First-principles data

1. Y2Zr2Se3S3 (space group Pm): r2SCAN avg. NN distance at the Y site (6 neighbors) 2.794 Å
2. In3Cu2Co2Sb3 (space group #156): r2SCAN ΔEf 0.04 eV atom⁻¹
3. HfRh4In2Si (space group #123), (001) biaxial strain, ε = +1%: HSE06 density of states within about 0.2 eV of the Fermi energy 0.387 states/eV per atom, strain-induced change in total energy 2.613 meV per atom, average in-plane normal stress (+ tensile, − compressive) 2.613 GPa
4. Fe8Al (space group I4/mmm): r2SCAN calculated band gap 0.00 eV
5. ordered Ga0.625Al0.375As (space group #8), under 4 GPa: PBE0@PBE calculated band gap 2.42 eV
6. YCuPbS3 (space group #11): LDA (remark: doubtful: it includes the strain energy of another functional's geometry) ΔEf -1.23 eV atom⁻¹
7. BiTiO3 (space group #194): HSE06 calculated band gap 0.00 eV
8. LiLa2AuO2Te2 (space group #115), in the unit cell of LiLa2AuO2Se2: PBEsol elastic Debye temperature θD 274.8 K